Calculated properties

Si vacancy with added 4 H near the interface of SiO2 on the polar faces of 4H-SiC, d = 0.7 Å into 4H-SiC, interface 1: SiO₂/Si-face 4H-SiC(0001) by TASK (remark: one site in one model; one charge is only metastable; the defect moves or rebonds away from this site; includes a wider rearrangement of the stack; its depth differs with its charge; the same calculation in HSE06 missed its lab check) => thermodynamic charge-state transition energy (+4/+3) measured from the valence band top of 4H-SiC -0.26 eV, thermodynamic charge-state transition energy (+4/0) measured from the valence band top of 4H-SiC -1.58 eV